Formula	Functional	Remark	Result
single Mo atom on Se-deficient freestanding monolayer 1T-PtSe2, with a closest pair of Se atoms removed from the top and bottom surfaces	HSE06+rVV10 on r²SCAN+rVV10 geometries	the same calculation in r2SCAN+rVV10 missed its lab check; a lower state that displaces an atom of the sheet isn't counted	binding energy (at its deepest site, against the free atom, positive if bound) 4.50 eV; energy relative to an adatom on the pristine sheet (at its deepest site) -2.93 eV
the gas-phase dissociation RuOF → RuO + F	PBE0-D3(BJ)//ωB97X-D3(BJ)	not checked against measurements; a ground state's spin is unsure	bond dissociation energy at 0 K 4.41 eV